Simulation summary

HgCdSe₂ in Pmn2₁ by r2SCAN + spin-orbit coupling (remark: The undoped crystal's own electrons and holes change the coefficient by 10 μV/K or more up to 10¹⁸ per cm³ at 300 K, up to 10¹⁹ at 600 K and up to 10²⁰ at 900 K, and the second set's often at heavier doping and lower temperature too. Those values, of which some even have their sign reversed, hang on the gap, and on giving electrons and holes the same relaxation time. r2SCAN usually makes a gap too narrow. HSE06 gives these bands a gap of 0.56 eV) -> a-axis Seebeck coefficient α_a (undoped, T = 300 K) -167 uV/K, a-axis Seebeck coefficient α_a (undoped, T = 600 K) -114 uV/K, a-axis Seebeck coefficient α_a (undoped, T = 900 K) -98 uV/K, undoped thermopower at 300 K with ∇T along b -183 uV/K, undoped thermopower at 600 K with ∇T along b -124 uV/K, undoped thermopower at 900 K with ∇T along b -108 uV/K